DFT results

Task: estimate the HSE result for orthorhombic Hf$_{2}$NiAl [Pmm2, #25].
Answer: DOS within ~0.2 eV of E$_{F}$ 0.561 states/eV per atom, average Fermi velocity 3.386 10⁵ m/s, Voigt–Reuss–Hill shear modulus 44.02 GPa, Hill-averaged Young's modulus 117.8 GPa, Hill-averaged Poisson ratio 0.338 and longitudinal sound velocity v$_{l}$ (polycrystalline) 4.152 km/s

Q: What does BEEF-vdW give for tetragonal CaLa$_{2}$Ga$_{3}$ [P4/mmm, #123] (under uniaxial strain of -2.4% in the [001] direction)?
A: The DOS within ~0.2 eV of E$_{F}$ is 0.737 states/eV per atom, the strain energy is 1.481 meV per atom and the uniaxial stress (tension positive) is -0.952 GPa.

Task: estimate the r2SCAN+rVV10 result for IrCuAl2 [P-6m2] (on the lattice of NiCuAl2).
Answer: DOS within ~0.2 eV of E$_{F}$ 0.457 states/eV per atom, free-carrier plasma energy averaged over all directions 6.960 eV, basal-plane Drude plasma energy ħω_p 6.041 eV, c-axis unscreened plasma energy 8.505 eV, ρ × λ (directional average) 8.374 10⁻¹⁶ Ω m² and bulk resistivity × MFP, basal plane 9.551 10⁻¹⁶ Ω m²

Task: estimate the HSE result for tetragonal LaAgSi [I4$_{1}$md, #109].
Answer: DOS within ~0.2 eV of E$_{F}$ 0.477 states/eV per atom

Task: estimate the GGA-PBEsol result for MgZrGa2 [P4/mmm].
Answer: DOS within ~0.2 eV of E$_{F}$ 0.308 states/eV per atom, average Fermi velocity 7.070 10⁵ m/s, Voigt–Reuss–Hill shear modulus 64.13 GPa, Hill-averaged Young's modulus 156.5 GPa, elastic stiffness coefficient c$_{11}$ 166.1 GPa and elastic stiffness coefficient c$_{12}$ 41.53 GPa

Measurements on Pd4Si (amorphous) find a shear modulus of 35.5 GPa (293 K), a Young's modulus of 87.9 GPa (298 K, pulse-echo) and a Poisson's ratio of 0.416 (293 K).
Task: estimate the GGA-PBEsol result for orthorhombic Pd$_{4}$Si [Cmmm, #65].
Answer: DOS within ~0.2 eV of E$_{F}$ 0.438 states/eV per atom, Voigt–Reuss–Hill shear modulus 60.85 GPa, Hill-averaged Young's modulus 164.8 GPa, free-carrier plasma energy averaged over all directions 5.294 eV, ρ × λ (directional average) 11.54 10⁻¹⁶ Ω m² and Hill-averaged Poisson ratio 0.354

Task: estimate the r²SCAN result for A15 V$_{3}$Al (under uniaxial strain of -0.75% in the [110] direction).
Answer: DOS within ~0.2 eV of E$_{F}$ 1.479 states/eV per atom, maximum local spin moment 0.000 Bohr magnetons, strain energy 5.989 meV per atom and uniaxial stress (tension positive) 0.414 GPa

Task: estimate the AM05 result for tetragonal Ba$_{2}$CrO$_{4}$ [I4/mmm, #139].
Answer: DOS within ~0.2 eV of E$_{F}$ 0.448 states/eV per atom, spin polarization near the Fermi level 96.03 % and maximum local spin moment 1.831 Bohr magnetons